Computed values

the gas-phase dissociative ionization e⁻ + NbBr2 → NbBr⁺ + Br + 2 e⁻ by PBE0-D3(BJ)//ωB97X-D3(BJ) (remark: not checked against measurements) => 0 K thermochemical limit for the reaction 11.47 eV
dissociative electron ionisation of an isolated ZrCl₂(NH₂)₂ molecule giving neutral ZrCl(NH₂)₂, Cl⁺ and 2 outgoing electrons by B2GP-PLYP-D3(BJ)//ωB97X-D3(BJ) (remark: not checked against measurements) => 0 K thermochemical limit for the reaction 18.02 eV
the gas-phase dissociative electron attachment e⁻ + VMe4 → VMe3 + CH3⁻ by PBE0-D3(BJ)//ωB97X-D3(BJ) (remark: not checked against measurements) => 0 K thermochemical limit for the reaction 2.25 eV
gas-phase dissociative electron attachment e⁻ + In(vinyl)3 → In(vinyl)2⁻ + C2H3 by CCSD(T)//ωB97X-D3(BJ) (remark: not checked against measurements) => 0 K thermochemical limit for the reaction 1.50 eV
dissociative electron ionisation of an isolated RuH₂Cl₂ molecule giving neutral RuHCl₂, H⁺ and 2 outgoing electrons by r²SCAN-D4//ωB97X-D3(BJ) (remark: not checked against measurements) => 0 K thermochemical limit for the reaction 16.15 eV
gas-phase dissociative electron attachment e⁻ + SiCpCl2 → SiCpCl⁻ (rearranged) + Cl by CCSD(T)//ωB97X-D3(BJ) (remark: not checked against measurements) => 0 K thermochemical limit for the reaction 2.00 eV
the gas-phase dissociative electron attachment e⁻ + RuCl4 → RuCl3⁻ + Cl by CCSD(T)//ωB97X-D3(BJ) (remark: not checked against measurements; a large triples correction; a ground state's spin is unsure) => 0 K thermochemical limit for the reaction -1.42 eV
the gas-phase ion-pair formation e⁻ + Ni(C2Me2)(CO)3 → Ni(CO)3⁻ + MeC≡CMe⁺ + e⁻, C2Me2: 2-butyne by PBE0-D3(BJ)//ωB97X-D3(BJ) (remark: not checked against measurements; the double hybrid and the other functionals disagree) => 0 K thermochemical limit for the reaction 8.49 eV
dissociative electron ionisation of an isolated GeHI₃ molecule giving neutral GeI₃, H⁺ and 2 outgoing electrons by B2GP-PLYP-D3(BJ)//ωB97X-D3(BJ) (remark: not checked against measurements) => 0 K thermochemical limit for the reaction 16.44 eV
dissociative electron ionisation of an isolated SnFI molecule giving neutral SnI, F⁺ and 2 outgoing electrons by CCSD(T)//ωB97X-D3(BJ) (remark: not checked against measurements) => 0 K thermochemical limit for the reaction 22.30 eV
dissociative electron ionisation of an isolated RuFCl₂ molecule giving neutral RuFCl, Cl⁺ and 2 outgoing electrons by ωB97M-V//ωB97X-D3(BJ) (remark: not checked against measurements) => 0 K thermochemical limit for the reaction 15.33 eV
gas-phase dissociative ionization e⁻ + AlMe2(CH2SiMe3) → AlMe(CH2SiMe3) + CH3⁺ + 2 e⁻ by PBE0-D3(BJ)//ωB97X-D3(BJ) (remark: not checked against measurements) => 0 K thermochemical limit for the reaction 13.38 eV
the gas-phase dissociative ionization e⁻ + Sn(OAc) → Sn + OAc⁺ (rearranged) + 2 e⁻ by r²SCAN-D4//ωB97X-D3(BJ) (remark: not checked against measurements; an atom's spin-orbit lowering may be too small) => 0 K thermochemical limit for the reaction 11.86 eV
gas-phase ion-pair dissociation e⁻ + GaH₃(OH₂) → GaH₂(OH₂)⁺ + H⁻ + e⁻ by ωB97M-V//ωB97X-D3(BJ) (remark: not checked against measurements) => 0 K thermochemical limit for the reaction 8.48 eV
the gas-phase ion-pair formation e⁻ + EtPO3H2 → CH3CH2P(O)OH⁺ + OH⁻ + e⁻, parent molecule: ethylphosphonic acid by r²SCAN-D4//ωB97X-D3(BJ) (remark: not checked against measurements) => 0 K thermochemical limit for the reaction 10.67 eV
gas-phase dissociative electron attachment e⁻ + SiBr(OMe) → Si(OMe)⁻ + Br by ωB97M-V//ωB97X-D3(BJ) (remark: not checked against measurements) => 0 K thermochemical limit for the reaction 3.61 eV
the gas-phase ion-pair formation e⁻ + ZrCl4(AsH3) → ZrCl4⁻ + AsH3⁺ + e⁻ by r²SCAN-D4//ωB97X-D3(BJ) (remark: not checked against measurements) => 0 K thermochemical limit for the reaction 8.46 eV
gas-phase dissociative ionization e⁻ + ZnF(acac) → Zn(acac)⁺ + F + 2 e⁻, acac: acetylacetonato by B2GP-PLYP-D3(BJ)//ωB97X-D3(BJ) (remark: not checked against measurements) => 0 K thermochemical limit for the reaction 12.09 eV
gas-phase dissociative ionization e⁻ + Ru(C4H6) → Ru + 1,3-C4H6⁺ + 2 e⁻, ligand: butadiene by r²SCAN-D4//ωB97X-D3(BJ) (remark: not checked against measurements; an atom's spin-orbit lowering may be too small) => 0 K thermochemical limit for the reaction 11.06 eV
dissociative electron ionisation of an isolated PtCl₄ molecule giving neutral PtCl₃, Cl⁺ and 2 outgoing electrons by CCSD(T)//ωB97X-D3(BJ) (remark: not checked against measurements) => 0 K thermochemical limit for the reaction 14.60 eV
the gas-phase dissociative electron attachment e⁻ + ZrOBr → ZrO + Br⁻ by CCSD(T)//ωB97X-D3(BJ) (remark: not checked against measurements; some of this molecule's thresholds have a large triples correction; a ground state's spin is unsure) => 0 K thermochemical limit for the reaction 0.81 eV
gas-phase dissociative electron attachment e⁻ + Zn(dmae) → Zn + dmae⁻, dmae: 2-dimethylaminoethoxo by ωB97M-V//ωB97X-D3(BJ) (remark: not checked against measurements) => 0 K thermochemical limit for the reaction -0.12 eV
dissociative electron ionisation of an isolated CoCl₂(NH₂) molecule giving neutral CoCl(NH₂), Cl⁺ and 2 outgoing electrons by ωB97M-V//ωB97X-D3(BJ) (remark: not checked against measurements) => 0 K thermochemical limit for the reaction 15.11 eV
electron-impact fragmentation of GaH₃(CO) gas into the anion GaH₃⁻ and the cation CO⁺ by r²SCAN-D4//ωB97X-D3(BJ) (remark: not checked against measurements) => 0 K thermochemical limit for the reaction 13.79 eV